{"formula": "ordered Ba1.5Sr1.5SbN", "sg": "#194", "case": "Ba_Sr center, growth conditions giving the lowest defect formation energy", "xc": "r2SCAN+rVV10 with HSE06 band edges", "defect formation energy with E_F halfway between the VBM and CBM [eV]": 0.12}
{"formula": "K4SnO4", "sg": "#2", "case": "Al_Sn center, growth conditions giving the lowest defect formation energy", "xc": "r2SCAN with HSE06 band edges", "defect formation energy with E_F halfway between the VBM and CBM [eV]": 0.33}
{"formula": "ZnInAlO4", "sg": "Cmcm", "case": "In on Al's site, in the growth that favours it most", "xc": "r2SCAN with HSE06 band edges", "defect formation energy with E_F halfway between the VBM and CBM [eV]": 0.67}
{"formula": "Ti3GeO8", "sg": "#21", "case": "Nb_Ti center, 4k position, fractional coordinates 0.25, 0.25, 0.75, growth optimized for forming this defect", "xc": "r2SCAN with HSE06 band edges", "remark": "further charges may be stable", "defect formation energy with E_F halfway between the VBM and CBM [eV]": -1.16}
{"formula": "ZnO", "sg": "#216", "case": "Zn_i center, growth conditions giving the lowest defect formation energy", "xc": "r2SCAN with HSE06 band edges", "remark": "further charges may be stable", "defect formation energy with E_F halfway between the VBM and CBM [eV]": 0.67}
{"formula": "ordered Sn0.125Ge0.875Te", "sg": "#160", "case": "Ge_Sn center, growth conditions giving the lowest defect formation energy", "xc": "r2SCAN+rVV10 with HSE06 band edges", "defect formation energy with E_F halfway between the VBM and CBM [eV]": -0.06}
{"formula": "Y4N2S3", "sg": "#58", "case": "Cl_S center, Wyckoff site 4g, x = 0.3, y = 0.8, z = 0, growth conditions minimizing the defect's E_form", "xc": "r2SCAN with HSE06 band edges", "remark": "further charges may be stable", "defect formation energy with E_F halfway between the VBM and CBM [eV]": -0.56}
{"formula": "BaWTeO5F2", "sg": "#14", "case": "W_Te center, growth conditions giving the lowest defect formation energy", "xc": "r2SCAN with HSE06 band edges", "defect formation energy with E_F halfway between the VBM and CBM [eV]": 1.23}
{"formula": "Bi3(TeO6)(BO3)", "sg": "#173", "case": "Pb_Bi center, growth conditions giving the lowest defect formation energy", "xc": "r2SCAN with HSE06 band edges", "remark": "further charges may be stable", "defect formation energy with E_F halfway between the VBM and CBM [eV]": 0.10}
{"formula": "MgB9N", "sg": "R-3m", "case": "O on N's site, in the growth that favours it most", "xc": "r2SCAN with HSE06 band edges", "remark": "further charges may be stable", "defect formation energy with E_F halfway between the VBM and CBM [eV]": 0.49}
{"formula": "LaCuHf2N4", "sg": "#63", "case": "vanadium substituting for Hf, atomic chemical potentials pinned by the products of host decomposition", "xc": "r2SCAN with HSE06 band edges", "defect formation energy with E_F halfway between the VBM and CBM [eV]": 1.82}
{"formula": "ordered BeTe0.5Se0.5", "sg": "#122", "case": "Te_i center, growth conditions giving the lowest defect formation energy", "xc": "r2SCAN with HSE06 band edges", "defect formation energy with E_F halfway between the VBM and CBM [eV]": 4.06}
{"formula": "ZnAl2GeN4", "sg": "#121", "case": "O_N center, atomic chemical potentials pinned by the products of host decomposition", "xc": "r2SCAN with HSE06 band edges", "remark": "further charges may be stable", "defect formation energy with E_F halfway between the VBM and CBM [eV]": 0.66}
{"formula": "BaMo3O10", "sg": "#14", "case": "Mo_i center, growth conditions giving the lowest defect formation energy", "xc": "r2SCAN with HSE06 band edges", "defect formation energy with E_F halfway between the VBM and CBM [eV]": -0.55}
{"formula": "BaV8O21", "sg": "#2", "case": "La_Ba center, growth conditions giving the lowest defect formation energy", "xc": "r2SCAN with HSE06 band edges", "remark": "further charges may be stable", "defect formation energy with E_F halfway between the VBM and CBM [eV]": 0.14}
{"formula": "Bi2(SeO3)3", "sg": "#14", "case": "Pb_Bi center, Wyckoff 4e, fractional coordinates (0.33, 0.13, 0.69), defect formation energy minimized over allowed chemical potentials", "xc": "r2SCAN with HSE06 band edges", "defect formation energy with E_F halfway between the VBM and CBM [eV]": -0.19}